When Nb2CrCo3 (P63/mmc) is calculated with PBEsol, the cell volume per atom is 12.5 Å³/atom.

We ran MACE-MPA-0 (machine-learned potential) on orthorhombic PdZnO2 (Pmna, orthorhombic) (under biaxial strain of -2% in the (010) plane) and found that its cell volume per atom is 12.5 Å³/atom.

When monoclinic GeSi2N4 (Pm, monoclinic) (under biaxial strain of -0.5% in the (100) plane) is calculated with GFN1-xTB (tight binding), the cell volume per atom is 11.8 Å³/atom.

We ran optB88-vdW on orthorhombic NiPdRuSi6 (Imm2, orthorhombic) and found that its cell volume per atom is 15.3 Å³/atom.